{"formula": "(010)-oriented Ca2Pd2Si surface", "sg": "Fdd2", "case": "Ca-terminated, with 2 Pd beneath", "xc": "DFT (r2SCAN)", "work function Φ [eV]": 2.6}
{"formula": "Ba6SrZr(BO3)6", "sg": "R-3", "case": "substitutional K impurity at the Ba site", "xc": "r²SCAN with HSE06 band edges", "remark": "further charges may be stable", "number of unpaired electrons in the 0 charge state": 1, "number of unpaired electrons in the -1 charge state": 0.00}
{"formula": "(10-11)-oriented hexagonal lanthanum(III) hydroxide surface", "sg": "P6_3/m", "case": "terminated by a half-occupied layer of H, with O, a half-occupied layer of H and O beneath", "xc": "DFT (r2SCAN)", "perpendicular relaxation of the outermost hydrogen atoms away from the slab's central plane [Å]": 0.29}
{"formula": "Y4Al4O11", "sg": "P1", "case": "O vacancy, site 1a at 0.22 0.84 0.71, in the growth that favours it most", "xc": "r²SCAN with HSE06 band edges", "remark": "The perfect crystal gains by a distortion that a defect or a carrier set off in another calculation, so it is probably unstable at 0 K, and these numbers are for the undistorted form", "energy of defect formation with the Fermi level at the gap centre [eV]": 1.04}
{"formula": "AgIn2SbTe2", "sg": "Cmc2_1", "case": "Sb vacancy, in the growth that favours it most", "xc": "r²SCAN+rVV10 with HSE06 band edges", "energy of defect formation with the Fermi level at the gap centre [eV]": 0.76}
{"formula": "SrMo0.75Ru0.25O3", "sg": "P4/mmm", "case": "statistically disordered mixed crystal", "xc": "r²SCAN+U", "volume per atom [Å³ per atom]": 13}
{"formula": "(02-21)-oriented rhombohedral Mn5Al8 surface", "case": "terminated by Al (out of 3 Al), with 2 Mn beneath", "xc": "DFT (r2SCAN)", "work function Φ [eV]": 4.3}
{"formula": "TbAgAs2", "sg": "Pnma", "case": "(411) surface, ending in As over As and Tb2Ag2As2", "xc": "DFT (r2SCAN)", "direction-averaged surface stress (tensile positive) [N/m]": 1.3}
{"formula": "(001)-oriented Ba4Bi2O surface", "sg": "I4/mmm", "case": "Ba-terminated, with Bi beneath, from the bulk band edges", "xc": "hybrid DFT (HSE06)", "conduction band minimum below the vacuum level [eV]": 2.6}
{"formula": "β-gallia", "case": "substitutional Li impurity at the Ga site complexed with a substitutional C impurity at the O site", "xc": "hybrid DFT (HSE06)", "remark": "C_O–Li_Ga(0) has rearranged away from the named sites", "metastable (+1/0) defect level above the top of the valence band [eV]": 3.36, "metastable (+1/0) defect level below the bottom of the conduction band [eV]": 0.83}
{"formula": "alpha-quartz silicon dioxide", "case": "substitutional S impurity at the O site complexed with a substitutional N impurity at the O site", "xc": "PBE0", "remark": "the host may rearrange around N_O–S_O(+3); N_O–S_O(+3) may not be converged; S_O(+2) may not be converged; the host may rearrange around S_O(+2)", "E_b for N_O• + S_O•• -> (N_O-S_O)••• (energy released on pairing) [eV]": 1.73}
{"formula": "(001)-oriented ordered Cd0.5Zn0.5Se surface", "sg": "P-4m2", "case": "terminated by a half-occupied layer of Cd, with Se beneath, from the bulk band edges", "xc": "hybrid DFT (HSE06)", "ionization potential [eV]": 5.7}